First-principles data

Calculations on TeO2 (tellurium dioxide) (Ima2, #46) ([001], [100] shear strain component = +3%) with PBEsol yield a hole effective mass mh* harmonically averaged over directions of 1.333 mₑ, a total energy per atom referenced to zero strain of 0.605 meV/atom and a tangential stress of 0.410 GPa.